DFT results

| crystal | space group | case | method | remark | energy of substitution [eV] |
|---|---|---|---|---|---|
| rubidium copper sulfide (RbCu₄S₃) | P4/mmm | P on the S site (P_S) (8-fold site), site fraction 1/12 | DFT-PBE | doubtful: it includes the strain energy of another functional's geometry | 0.1 |
| titania (TiO₂) | Cmmm | Bi on the Ti site (Bi_Ti) (site 2 of 2), +3% biaxial strain in the (110) plane, 1/8 doping | DFT-PBEsol | doubtful: it includes the strain energy of another functional's geometry | 6.7 |
| ordered In₀.₈Ga₀.₂As | Cm | Ge on the As site (Ge_As) (site 1 of 5), site fraction 1/15 | DFT (r2SCAN) | doubtful | 1.4 |
| rock salt indium(III) phosphide | Fm-3m | Si on the P site (Si_P), site fraction 1/16 | DFT-PBE | doubtful: it includes the strain energy of another functional's geometry | 1.0 |